First-principles data

[CAM-B3LYP] MgGeSe2 (P-3m1): mean atomic volume = 22.3 A^3/atom